{"formula": "LiBaP", "sg": "P63/mmc", "xc": "r²SCAN", "energy of formation [eV per atom]": -1.10}
{"formula": "sodium scandium chloride (Na3ScCl6)", "sg": "R-3, #148", "xc": "HSE", "computed band gap [eV]": 5.72}
{"formula": "ZnGaAlTeSe3", "sg": "P1, #1", "xc": "r2SCAN+rVV10", "computed band gap [eV]": 1.87}
{"formula": "BaPb2TeSe2", "sg": "P-3m1, #164", "xc": "DD-r2SCANH with spin-orbit coupling", "computed band gap [eV]": 1.22}
{"formula": "K-Th-Pt compound KThPt4", "sg": "F-43m, #216", "xc": "r²SCAN", "energy above competing phases [meV/atom]": 72, "states at Fermi level [per eV per atom]": 0.76}
{"formula": "Zn2PI", "sg": "I-42d, #122", "case": "Li substituting for Zn (Li_Zn)", "xc": "the study of a defect (r2SCAN, against HSE06's band edges, with one trapped carrier's self-interaction removed)", "dopant's formation energy in mid-gap [eV]": 1.14}
{"formula": "Rb2Y3BO4N2", "sg": "R-3m, #166", "xc": "DD-r2SCANH with spin-orbit coupling", "computed band gap [eV]": 5.41}
{"formula": "Zr3Sb", "sg": "Cmcm", "xc": "r²SCAN", "net moment [μB per atom]": 0.00}